PET-OMat-S (machine-learned potential) predicts that ScAl3C3 (space group P-6m2) has a lowest q = 0 optical phonon frequency ν_opt (minus sign if imaginary) of 51.35 cm-1.
SevenNet-l3i5 (machine-learned potential) gives hcp Li (space group P63/mmc) (+2.4% biaxial strain in the (11-20) plane) a lowest q = 0 optical phonon frequency ν_opt (minus sign if imaginary) of 75.64 cm-1.
PET-OMat-S (machine-learned potential) gives Nb2WIrO8 (space group Cmm2) a lowest q = 0 optical phonon frequency ν_opt (minus sign if imaginary) of 108.7 cm-1.
DFT (PBEsol) predicts that cubic SrZrO3 (space group Pm-3m) has a lowest q = 0 optical phonon frequency ν_opt (minus sign if imaginary) of -79.13 cm-1, a ⟨ε∞⟩ of 4.638, a mean long-wavelength refractive index of 2.154 and a double refraction (ne − no) of 0.000.
DFT (r2SCAN) predicts that InAlPSb (space group Pmm2) has a lowest q = 0 optical phonon frequency ν_opt (minus sign if imaginary) of 69.49 cm-1.
PET-OMAD-S (machine-learned potential) predicts that GeSi3C3Sn (space group C2) has a lowest q = 0 optical phonon frequency ν_opt (minus sign if imaginary) of 104.7 cm-1.
PET-OMat-S (machine-learned potential) gives CoCu2In (space group P4mm) a lowest q = 0 optical phonon frequency ν_opt (minus sign if imaginary) of 121.4 cm-1.
PBE+D3(BJ) predicts that Li3Hg (space group Fm-3m) has a lowest q = 0 optical phonon frequency ν_opt (minus sign if imaginary) of 193.1 cm-1.
DFT (PBEsol) predicts that AuCu2 (space group Fd-3m) has a lowest q = 0 optical phonon frequency ν_opt (minus sign if imaginary) of 57.24 cm-1.
DFT (r2SCAN) predicts that K4CdP2 (space group R-3m) ([11-20] axis strained uniaxially by +0.8%) has a lowest q = 0 optical phonon frequency ν_opt (minus sign if imaginary) of 51.87 cm-1.
SevenNet-l3i5 (machine-learned potential) predicts that Na2Mg2SiSe (space group Pmm2) has a lowest q = 0 optical phonon frequency ν_opt (minus sign if imaginary) of -46.07 cm-1.
GFN1-xTB (tight binding) predicts that Ga2AlAs3 (space group Imm2) has a lowest q = 0 optical phonon frequency ν_opt (minus sign if imaginary) of 60.84 cm-1.